Relaxed structures from a DFT study of TaHCp2 adsorbed on N-terminated ε-TaN(10-11)

They can include metastable forms and reference structures, such as a clean host or a free molecule. Learned potentials proposed many of the starting structures, and made any amorphous part.

A slab (C10H11N84Ta85), relaxed in rev-vdW-DF2 with the first 98 atoms held:
190
Lattice="14.9646 0 0 -5.2147 13.088 0 0 0 27.5" pbc="T T F"
N 11.251 1.442 6
N 1.955 3.312 6
N 7.623 5.182 6
N -1.673 7.051 6
N 3.996 8.921 6
N 9.664 10.791 6
N 0.368 12.661 6
Ta 7.607 0.112 6.553
Ta 13.276 1.981 6.553
Ta 3.98 3.851 6.553
Ta 9.648 5.721 6.553
Ta 0.352 7.59 6.553
Ta 6.02 9.46 6.553
Ta -3.276 11.33 6.553
N 3.023 0.073 6.961
Ta 1.599 1.541 6.961
N 8.692 1.943 6.961
Ta 7.267 3.411 6.961
N -0.604 3.812 6.961
Ta -2.029 5.281 6.961
N 5.064 5.682 6.961
Ta 3.64 7.15 6.961
N 10.732 7.552 6.961
Ta 9.308 9.02 6.961
N 1.436 9.422 6.961
Ta 0.012 10.89 6.961
N 7.105 11.291 6.961
Ta 5.68 12.76 6.961
Ta 4.886 1.101 7.369
Ta 10.555 2.971 7.369
Ta 1.259 4.841 7.369
Ta 6.927 6.711 7.369
Ta -2.369 8.58 7.369
Ta 3.3 10.45 7.369
Ta 8.968 12.32 7.369
N -0.182 1.239 7.922
N 5.487 3.109 7.922
N 11.155 4.979 7.922
N 1.859 6.848 7.922
N 7.527 8.718 7.922
N -1.769 10.588 7.922
N 3.9 12.457 7.922
N 6.716 0.673 8.447
N 12.385 2.542 8.447
N 3.089 4.412 8.447
N 8.757 6.282 8.447
N -0.539 8.151 8.447
N 5.129 10.021 8.447
N -4.167 11.891 8.447
Ta 8.741 1.212 9
Ta -0.555 3.081 9
Ta 5.113 4.951 9
Ta 10.782 6.821 9
Ta 1.486 8.69 9
Ta 7.154 10.56 9
Ta -2.142 12.43 9
Ta 12.029 0.772 9.408
N 4.157 1.173 9.408
Ta 2.733 2.641 9.408
N 9.826 3.043 9.408
Ta 8.401 4.511 9.408
N 0.529 4.912 9.408
Ta -0.895 6.381 9.408
N 6.198 6.782 9.408
Ta 4.773 8.251 9.408
N -3.098 8.652 9.408
Ta 10.442 10.12 9.408
N 2.57 10.521 9.408
Ta 1.146 11.99 9.408
N 8.239 12.391 9.408
Ta 0.352 0.332 9.816
Ta 6.02 2.201 9.816
Ta 11.689 4.071 9.816
Ta 2.393 5.941 9.816
Ta 8.061 7.811 9.816
Ta -1.235 9.68 9.816
Ta 4.433 11.55 9.816
N 10.248 0.469 10.369
N 0.952 2.339 10.369
N 6.62 4.209 10.369
N 12.289 6.078 10.369
N 2.993 7.948 10.369
N 8.661 9.818 10.369
N -0.635 11.688 10.369
N 7.85 1.772 10.894
N -1.446 3.642 10.894
N 4.223 5.512 10.894
N 9.891 7.382 10.894
N 0.595 9.251 10.894
N 6.263 11.121 10.894
N -3.033 12.991 10.894
Ta 4.206 0.442 11.447
Ta 9.875 2.312 11.447
Ta 0.579 4.181 11.447
Ta 6.247 6.051 11.447
Ta -3.049 7.921 11.447
Ta 2.619 9.79 11.447
Ta 8.288 11.66 11.447
Ta 3.873 3.734 11.84
Ta 0.259 7.476 11.844
N -1.956 9.749 11.844
Ta -3.377 11.215 11.846
Ta 7.51 0 11.854
N 14.588 0.391 11.86
Ta 13.175 1.863 11.853
N 5.296 2.269 11.855
N 10.964 4.136 11.866
Ta 9.559 5.618 11.863
N 1.677 6.009 11.859
N 7.321 7.887 11.868
Ta 5.903 9.353 11.858
N 3.711 11.619 11.852
Ta 1.477 1.423 12.26
Ta 7.162 3.305 12.274
Ta 12.831 5.164 12.264
Ta 3.531 7.048 12.282
Ta 9.203 8.904 12.252
Ta -0.093 10.78 12.263
Ta 5.569 12.653 12.268
N 11.387 1.58 12.801
N 2.09 3.429 12.78
N 7.768 5.341 12.819
N -1.52 7.18 12.782
N 4.111 9.06 12.792
N 9.796 10.915 12.788
N 0.508 12.792 12.792
N 3.298 0.954 13.325
N -0.318 4.692 13.327
N 11.06 8.479 13.305
N 1.723 10.316 13.337
N 7.381 12.164 13.338
N 8.975 2.867 13.373
N 5.334 6.545 13.411
Ta 5.368 1.598 13.927
Ta 1.747 5.338 13.93
Ta 7.368 7.179 13.915
Ta -1.833 9.072 13.911
Ta 3.821 10.937 13.922
Ta 9.465 12.8 13.941
Ta 11.04 3.487 13.95
N 8.462 8.973 14.214
Ta 8.556 1.04 14.267
N 0.749 1.545 14.316
Ta -0.749 2.899 14.271
N 6.44 3.384 14.321
N 12.127 5.285 14.332
Ta 10.674 6.702 14.254
N 2.778 7.164 14.295
Ta 1.303 8.519 14.266
N -0.807 10.898 14.327
Ta -2.323 12.235 14.263
N 4.842 12.781 14.319
Ta 4.927 4.723 14.366
Ta 7.024 10.416 14.384
Ta 11.958 0.731 14.597
Ta 2.628 2.581 14.586
Ta 8.277 4.523 14.636
Ta -0.969 6.342 14.587
Ta 10.398 10.025 14.648
Ta 1.071 11.961 14.595
Ta 4.69 8.189 14.676
N 5.223 10.064 15.15
N 6.802 0.697 15.159
N 12.466 2.563 15.163
N 3.067 4.382 15.157
N 8.927 6.451 15.209
N -0.448 8.167 15.164
N -4.053 11.911 15.155
C 6.581 5.703 16.085
C 6.427 7.23 16.159
Ta 8.889 8.35 16.23
H 7.678 9.856 16.244
C 5.334 5.156 16.645
H 7.503 5.295 16.591
C 5.036 7.469 16.766
H 5.199 4.104 16.909
H 7.104 7.715 16.923
C 4.481 6.187 17.031
H 11.71 7.472 17.096
H -3.644 10.141 17.106
H 4.855 8.325 17.423
C 10.588 9.392 17.429
H 3.491 6.032 17.462
C 10.828 7.966 17.494
C 9.768 7.361 18.23
C 9.404 9.641 18.201
H 8.937 10.614 18.33
H 9.656 6.3 18.436
C 8.888 8.404 18.654
H 7.977 8.271 19.234
